Calculated properties

formula, space group, method, remark, result
ErSi/AlSb(001) contact, -, r2SCAN with HSE06 band edges, this method failed a lab check: a barrier's change between two contacts on one III–V crystal; this method failed a lab check: a barrier's change between two nitrides or other such compounds on Si or Ge; 4f levels left out, n-type SBH 0.921 eV; p-type SBH 0.650 eV
"RbCl(110) [Fm-3m]/InSb(110) [F-43m] stack, coincidence cell 2", -, r2SCAN+rVV10, -, interfacial work of separation 0.449 J/m²; shortest nearest-neighbor distance across the interface 2.78 Å; interfacial dipole -1.54 eV
C2/c BiVO4(010) on I41/a AgTcO4(001), -, r2SCAN+rVV10 with HSE06 band edges, -, valence band discontinuity ΔEv (positive if higher in BiVO4) 0.124 eV; conduction band discontinuity ΔEc (positive if higher in BiVO4) 0.747 eV
CdF2(111) [Fm-3m]/CaMg2As2(0001) [P-3m1] stack, -, r2SCAN+rVV10, -, interfacial work of separation 0.962 J/m²; shortest nearest-neighbor distance across the interface 1.97 Å; interfacial dipole 0.704 eV
bilayer of HfSe2, -, r2SCAN+rVV10, -, normal traction–separation stiffness 58.1 GPa/nm; tangential interface stiffness (Kt) 17.1 GPa/nm; interlayer gap between outermost atomic planes 3.11 Å
InHfS2, R-3m, "a learned potential, on a structure that the potential relaxed and DFT didn't", -, "MLIP-relaxed volume (no DFT relaxation) 22.94 Å^3/atom; E_f (MLIP energy and geometry, not DFT-relaxed) -1.275 eV per atom; machine-learned force field energy above the hull of competing phases (MLFF-optimised geometry, not optimised by DFT) 73 meV/atom"
AlSb(110) [F-43m]/BaCu2Se2(001) [Pnma] stack, -, r2SCAN+rVV10, -, interfacial work of separation 1.00 J/m²; shortest nearest-neighbor distance across the interface 2.44 Å; interfacial dipole -0.371 eV
Ti2ReN, "R-3m, no. 166", r2SCAN, -, total magnetic moment per atom 0.00 μB/atom
ZnF2(100) [P4_2/mnm]/Y6WO12(01-12) [R-3] stack, -, r2SCAN+rVV10, -, interfacial work of separation 1.63 J/m²; shortest nearest-neighbor distance across the interface 1.85 Å; interfacial dipole 1.82 eV
KTaO3(100) [Pm-3m] on top of BaSrTi2O6(110) [I4mm] [perovskite (100)], -, r2SCAN+rVV10 with HSE06 band edges, -, valence band discontinuity ΔEv (positive if higher in KTaO3) -0.800 eV; conduction band discontinuity ΔEc (positive if higher in KTaO3) -0.676 eV
GaN(11-20) [P6_3mc]/Bi2GeO5(100) [Cmc2_1] stack, -, r2SCAN+rVV10, -, interfacial work of separation 2.57 J/m²; shortest nearest-neighbor distance across the interface 1.90 Å; interfacial dipole -0.319 eV
Pt(110) [Fm-3m]/SiGe(110) [F-43m] stack, -, r2SCAN+rVV10, -, shortest nearest-neighbor distance across the interface 2.29 Å; interfacial dipole 0.269 eV